First-principles data

Q: What does DD-PBE0 on HSE06 geometries give for a complex of Hf replacing Ge and a Ge vacancy in α-quartz germanium dioxide (q = -1, S = 1/2, approximately C1 symmetry)?
A: The net spin on all the Ge atoms is 0.00 electrons, the net spin on all the Hf atoms is 0.00 electrons and the net spin on all the O atoms is 1.00 electrons.